{"formula": "MoWTaNb", "sg": "Pmmm", "xc": "r²SCAN", "average volume per atom [Å³/atom]": 16.7}
{"formula": "ZnCd2Se3", "sg": "P3m1", "case": "-1% uniaxial strain along [0001]", "xc": "HSE", "average volume per atom [Å³/atom]": 26.9}